Simulation summary

When an interstitial helium atom (He_i) in Cu8Ge3 in C2/m is calculated with DFT (r2SCAN) (remark: for that concentration alone, with the framework broken), the binding energy E_b of one inserted He atom is -1.29 eV.
When an interstitial helium atom (He_i) in Zr15N16 in P-1 is calculated with DFT (r2SCAN), the binding energy E_b of one inserted He atom is -0.67 eV, the relaxation volume Ω_rel of an interstitial helium atom is 1.5 Å3 and the change in total cell magnetisation on addition of one helium atom is 0.00 Bohr magnetons.
We ran DFT (r2SCAN) on an interstitial helium atom (He_i) in Ni3B in Pnma and found that its binding energy E_b of one inserted He atom is -4.30 eV, its relaxation volume Ω_rel of an interstitial helium atom is 7.2 Å3 and its change in total cell magnetisation on addition of one helium atom is 0.00 Bohr magnetons.
We ran DFT (r2SCAN) on interstitial He in Hf5Zr2N2 in C2/m and found that its binding energy E_b of one inserted He atom is -2.36 eV, its relaxation volume Ω_rel of an interstitial helium atom is 6.5 Å3 and its change in total cell magnetisation on addition of one helium atom is 0.00 Bohr magnetons.